compound  space group  theory  remark  result
Sn2PtSe5S  Cm  r2SCAN+rVV10  -  hole effective mass (harmonic mean over directions) 0.419 m_0; maximum phonon frequency at Γ (simulation cell) 294.0 1/cm; enthalpy of mixing ΔH_mix from the P-31m end members Sn2PtSe6 and Sn2PtS6 2.753 meV per atom
CsAlSeS  Ama2, no. 40  vdW-DF-cx  doubtful  hole effective mass (harmonic mean over directions) 2.984 m_0
Zn3InAlSeS5  R3  DFT-PBEsol  -  hole effective mass (harmonic mean over directions) 0.724 m_0; G_VRH 25.40 GPa; E_Hill 64.96 GPa; elastic stiffness constant C11 77.39 GPa; elastic stiffness constant C12 33.15 GPa; elastic stiffness constant C13 27.63 GPa
NaGeP  P3m1, no. 156  r2SCAN-L  -  hole effective mass (harmonic mean over directions) 0.498 m_0
SrPbO2  Pmc21  rVV10  -  hole effective mass (harmonic mean over directions) 0.305 m_0; maximum phonon frequency at Γ (simulation cell) 289.9 1/cm
BeCuP  F-43m, no. 216  DFT (r2SCAN)  -  hole effective mass (harmonic mean over directions) 0.266 m_0
Na5InO4  C2/m, no. 12  WC  doubtful  hole effective mass (harmonic mean over directions) 2.010 m_0
KBeN  Cmce, no. 64  DFT (r2SCAN)  doubtful  hole effective mass (harmonic mean over directions) 1.254 m_0
Mg2HgZnS4  I-42m  PBEsol+U  -  hole effective mass (harmonic mean over directions) 0.458 m_0
K3ScNb2O8  P-3m1, no. 164  DFT-PBEsol  -  hole effective mass (harmonic mean over directions) 2.798 m_0; G_VRH 27.72 GPa; E_Hill 69.60 GPa; elastic stiffness constant C11 107.9 GPa; elastic stiffness constant C12 31.49 GPa
Pb4Te2BrCl3  Cm, no. 8  rSCAN  -  hole effective mass (harmonic mean over directions) 0.900 m_0
RbNa2OCl  P4/mbm, no. 127  DFT (r2SCAN)  doubtful  hole effective mass (harmonic mean over directions) 1.460 m_0
MgCd2Zn2Te5  R3m  DFT-PBEsol  -  hole effective mass (harmonic mean over directions) 0.225 m_0; G_VRH 15.81 GPa; E_Hill 42.20 GPa; elastic stiffness constant C11 64.50 GPa; elastic stiffness constant C12 32.67 GPa
K2HfF4BrCl  Cm  DFT-PBEsol  doubtful  hole effective mass (harmonic mean over directions) 5.030 m_0
InAl2As3  Imm2, no. 44  GLLB-SC  -  hole effective mass (harmonic mean over directions) 0.254 m_0
Sr2Ca2Mg2P2BiSb  Cm, no. 8  DFT (r2SCAN)  -  hole effective mass (harmonic mean over directions) 0.414 m_0; maximum phonon frequency at Γ (simulation cell) 304.1 1/cm; enthalpy of mixing ΔH_mix from the Cmc21 end members SrCaMgPSb and SrCaMgPBi 0.727 meV per atom